DFT results

NOF6B [P1]
functional: r²SCAN+rVV10
bulk modulus: 18 GPa

Sn7Al2Pt3Lu10Ce2O42 [P-3m1]
functional: DFT (r2SCAN)
shear modulus: 102 GPa
Young's modulus: 262 GPa

Pt2GeTe [Pmc21], (001) surface
functional: r²SCAN+rVV10
surface energy: 0.63 J/m²

TaTiB2 [P2_1/m], (10-1) surface
functional: DFT (r2SCAN)
surface energy: 3.36 J/m²